Tl3WO3F3 (R3) by DD-r2SCANH -> calculated bandgap 5.7 eV
Mg2CdZnTe4 (Cm), -1.5% uniaxial strain along [001], other dimensions held by DFT-HSE06 -> calculated bandgap 2.3 eV
VNi2Si (P21/m), at 10 GPa by WC -> calculated bandgap 0.0 eV
UBiTe (P4/nmm), +3% biaxial strain in the (001) plane by HISS -> calculated bandgap 0.0 eV
SmAuO2 (R-3m) by SCAN+rVV10 -> calculated bandgap 0.0 eV
Y3NbO7 (Cmcm), +2.4% biaxial strain in the (001) plane by vdW-DF3-opt2 -> calculated bandgap 3.0 eV
SnCl2F (I4/mmm) by DFT-HSE06 -> calculated bandgap 2.3 eV
FeGaIn (Pmmm), spins ferromagnetic by OFR2 -> calculated bandgap 0.0 eV